Simulation summary

Crystal & Space group & Functional & Remark & ΔE$_{mix}$ vs. P$\bar{4}$21m WO$_{3}$ and P$\bar{4}$21m MoO$_{3}$ [meV per atom] \\
\hline
ordered Mo$_{0.5}$W$_{0.5}$O$_{3}$ & Cmm2, no. 35 & GGA-PBEsol & doubtful: the cell and its end members may not have kept one structure & 3.530 \\